Simulation summary

[DFT (r2SCAN)] Sr3FeO5 (P4/mmm, no. 123) (remark: the magnetic order is undecided): net spin moment = 0.42 μB per atom
[DFT (r2SCAN)] RhPd (P6_3/mmc, no. 194), NM calculation: mass per unit volume = 12.15 g/cm^3, E_coh = 4.66 eV atom⁻¹, total density of states (TDOS) at E_F = 1.501 per eV per atom